Within r²SCAN, ErSi [Cmcm, #63] is found to have a ρ_calc of 7.79 g cm⁻³, a formation energy with respect to competing phases of -69 meV atom⁻¹ and a total DOS at the Fermi energy of 0.45 per eV per atom. In experiments on it, the density is 7.852 g/cm³ (TlI type, X-ray).
Within r²SCAN, In2Sc6N [Fm-3m, #225] is found to have a ρ_calc of 4.67 g cm⁻³, a formation energy with respect to competing phases of 44 meV atom⁻¹, an energy of cohesion of 4.58 eV/atom and a total DOS at the Fermi energy of 0.82 per eV per atom.
Within r²SCAN, Li3Zn2Be8B3O16 [P-4] is found to have a ρ_calc of 3.55 g cm⁻³, a formation energy with respect to competing phases of 70 meV atom⁻¹ and an energy of cohesion of 5.78 eV/atom.
Within r²SCAN, D019 Ti3In [P63/mmc] is found to have a ρ_calc of 5.97 g cm⁻³, a formation energy with respect to competing phases of 20 meV atom⁻¹, an energy of cohesion of 4.29 eV/atom and a total DOS at the Fermi energy of 0.68 per eV per atom.